First-principles data

- bare Ru(0001), reaction RuO4 → RuO4* (between the inhibitors) at a full inhibitor layer of butanal (bound by butanal → C4H7O* + ½ H2; 3.8 per nm²), 1.57 nm² cell: r2SCAN+rVV10 (remark: not checked against measurements; the inhibitors move aside, over an unknown barrier; the top may be a constrained point on the way into the layer) transition-state level, with the zero of energy at the separated reactants -0.60 eV
- a-Al<sub>2</sub>O<sub>3</sub> (7.2 OH/nm²), reaction [C6H6N]* + MoOF4 → F* + [C6H6N]MoOF3 at a full inhibitor layer of aniline (bound by aniline + OH* → C6H6N* + H2O; 4.5 per nm²), less one molecule per cell,, 1.11 nm² supercell: rev-vdW-DF2//r2SCAN+rVV10 (remark: not checked against measurements; from a constrained structure, not a true saddle; one patch of a glass that a learned potential made; the slab has a lower form) transition-state level, with the zero of energy at the separated reactants 0.03 eV, reaction barrier from the adsorbed state 0.91 eV
- amorphous Si3N4 with 4.3 NH2 and 4.3 NH per nm², reaction N-H* + HfI4 → N-HfI3* + HI at a full inhibitor layer of acetic acid (bound by AcOH + NH2* → C2H3O2* + NH3; 4.3 per nm²), less one molecule per cell,, 1.16 nm² cell: HSE06-D3(BJ)//r2SCAN+rVV10 (remark: not checked against measurements; its edge-sharing tetrahedra may be unusually reactive; one patch of a glass that a learned potential made; the slab has a lower form) transition-state level, with the zero of energy at the separated reactants -0.49 eV, reaction barrier from the adsorbed state 1.75 eV, ΔE<sub>TS</sub> = E<sub>TS</sub>(with inhibitor) − E<sub>TS</sub>(without inhibitor), best site on each surface 1.32 eV, reaction energy from the separated reactants to the separated products -0.89 eV
- methylated amorphous SiO2 (a model of SiOCH), with 2.8 Si-CH3 and 1.4 OH per nm², reaction [C4H9O3P]H* + RuO4 → [C4H9O3P]ORuO2(OH)* at a full inhibitor layer of butylphosphonic acid (bound by BuPO3H2 + OH* → PC4H10O3* + H2O; 0.7 per nm²), 1.45 nm² cell: ωB97M-V//r2SCAN+rVV10 (remark: not checked against measurements; its electronic state is in doubt; one patch of a glass that a learned potential made; the slab may have a lower form) transition-state level, with the zero of energy at the separated reactants 0.73 eV, reaction barrier from the adsorbed state 1.13 eV
- clean Cu(111), reaction [C4H9S]* + Hf(NMe2)4 → NMe2* + [C4H9S]Hf(NMe2)3* (Hf(NMe2)4 = tetrakis(dimethylamido)hafnium) at a full inhibitor layer of diethyl sulfide (bound by Et2S → C4H9S* + ½ H2; 2.7 per nm²), 1.48 nm² supercell: optB88-vdW//r2SCAN+rVV10 (remark: not checked against measurements) transition-state level, with the zero of energy at the separated reactants 1.08 eV, reaction barrier from the adsorbed state 2.01 eV, ΔE, separated reactants → adsorbed products 0.62 eV
- clean W(110), reaction AlMe3 → AlMe2* + Me* (AlMe3 = trimethylaluminium) at a full inhibitor layer of (dimethylamino)trimethylsilane (bound by SiMe3(NMe2) → SiC5H14N* + ½ H2; 2.0 per nm²), less one molecule per cell,, 1.48 nm² supercell: r2SCAN+rVV10 (remark: not checked against measurements) transition-state level, with the zero of energy at the separated reactants -2.07 eV, reaction barrier from the adsorbed state 0.14 eV, ΔE, separated reactants → adsorbed products -2.68 eV
- clean TiN(100) surface, reaction [C4H9O3P]H* + Mo(NtBu)2(NMe2)2 → [C4H9O3P]Mo(NtBu)2(NMe2)* + HNMe2 (Mo(NtBu)2(NMe2)2 = bis(tert-butylimido)bis(dimethylamido)molybdenum) at a full inhibitor layer of butylphosphonic acid (bound by BuPO3H2 → PC4H10O3* + ½ H2; 5.6 per nm²), 1.78 nm² supercell: optB88-vdW//r2SCAN+rVV10 (remark: not checked against measurements; from a constrained structure, not a true saddle) transition-state level, with the zero of energy at the separated reactants 8.63 eV
- Cu2O(100) with 5.6 bridging OH per nm² (a model of copper's native oxide), reaction Ru(tmm)(CO)3 → Ru(tmm)(CO)2* + CO (Ru(tmm)(CO)3 = tricarbonyl(trimethylenemethane)ruthenium) at a full inhibitor layer of acetylacetone (enol) (bound by Hacac + OH* → C5H7O2* + H2O; 2.8 per nm²), 1.43 nm² cell: r2SCAN+rVV10 (remark: not checked against measurements; a higher saddle may lie on the way; from a constrained structure, not a true saddle; the constraint may raise the top) transition-state level, with the zero of energy at the separated reactants 2.49 eV, reaction barrier from the adsorbed state 2.91 eV, ΔE<sub>TS</sub> = E<sub>TS</sub>(with inhibitor) − E<sub>TS</sub>(without inhibitor), best site on each surface 2.03 eV
- a-HfO<sub>2</sub> (6.7 OH/nm²), reaction [C4H10O3P]H* + HfI4 → [C4H10O3P]HfI3* + HI at a full inhibitor layer of butylphosphonic acid (bound by BuPO3H2 + OH* → PC4H10O3* + H2O; 3.3 per nm²), 1.19 nm² supercell: rev-vdW-DF2//r2SCAN+rVV10 (remark: not checked against measurements; one patch of a glass that a learned potential made; the top may be a constrained point on the way into the layer) transition-state level, with the zero of energy at the separated reactants -0.20 eV
- Si<sub>36</sub>F<sub>8</sub>O<sub>68</sub> model of FSG (SiOF) containing 7 atom % F, reaction Si-F + H2 → Si-H + HF of one molecule with one Si-F bond, averaged over 3 representative bonds: rev-vdW-DF2 on r2SCAN+rVV10 geometries (remark: barely checked against measurements; the glass is a bond-switching model; probably about 0.2 eV too low, to judge by coupled cluster on molecules) barrier height ΔE‡ relative to the infinitely separated molecule and glass 2.47 eV, reaction barrier measured from the molecule's most stable state beside the bond 2.58 eV
- non-crystalline SiC hydrogenated to 42 at.% H (cell formula Si<sub>40</sub>C<sub>44</sub>H<sub>60</sub>), reaction Si-Si + H2 → Si-H + H-Si of one molecule with one Si-Si bond, at one 2.4 Å bond picked as typical, with the attacked Si bonded to 3 C and 1 Si, and the leaving Si to 1 H, 1 C and 2 Si at angles of 106°, 107° and 115° to the bond: PBE0-D3(BJ) on r2SCAN+rVV10 geometries (remark: barely checked against measurements; the glass is a bond-switching model; other bonds change too; probably about 0.2 eV too low, to judge by coupled cluster on molecules; the highest of 2 saddles; a higher saddle may lie on the way) barrier height ΔE‡ relative to the infinitely separated molecule and glass 2.42 eV, reaction barrier measured from the molecule's most stable state beside the bond 2.56 eV
- amorphous MoO<sub>3</sub> slab with a surface OH density of 4.1 per nm², modeling the native oxide on molybdenum, reaction Ru(tmm)(CO)3 → Ru(tmm)(CO)2* + CO (Ru(tmm)(CO)3 = tricarbonyl(trimethylenemethane)ruthenium) at a full inhibitor layer of (dimethylamino)trimethylsilane (bound by SiMe3(NMe2) + H* → SiC3H9* + C2H7N; 2.7 per nm²), 1.46 nm² supercell: optB88-vdW//r2SCAN+rVV10 (remark: not checked against measurements; one patch of a glass that a learned potential made) transition-state level, with the zero of energy at the separated reactants 1.28 eV, reaction barrier from the adsorbed state 1.97 eV, ΔE<sub>TS</sub> = E<sub>TS</sub>(with inhibitor) − E<sub>TS</sub>(without inhibitor), best site on each surface 0.38 eV, ΔE, separated reactants → adsorbed products 1.02 eV, reaction energy from the separated reactants to the separated products 1.29 eV
- hydroxylated wurtzite ZnO(0001), with 5.6 bridging OH per nm², reaction O-H* + SiH2Cl2 → O-SiH2Cl* + HCl (first ligand exchange), 1.08 nm² cell: ωB97M-V//r2SCAN+rVV10 (remark: r2SCAN+rVV10 missed its lab check on barriers; the polar slab has an unscreened field; the products lie above the transition state; the saddle covers only part of the step) ΔE‡ measured from the infinitely separated reactants -1.17 eV
- clean Mo(110), reaction Mo(NtBu)2(NMe2)2 → Mo(NtBu)2(NMe2)* + NMe2* (Mo(NtBu)2(NMe2)2 = bis(tert-butylimido)bis(dimethylamido)molybdenum) at a full inhibitor layer of acetic acid (bound by AcOH → C2H3O* + O* + ½ H2; 3.9 per nm²), 1.54 nm² supercell: optB88-vdW//r2SCAN+rVV10 (remark: not checked against measurements; from a constrained structure, not a true saddle) transition-state level, with the zero of energy at the separated reactants 0.91 eV, reaction barrier from the adsorbed state 2.12 eV, ΔE<sub>TS</sub> = E<sub>TS</sub>(with inhibitor) − E<sub>TS</sub>(without inhibitor), best site on each surface 4.93 eV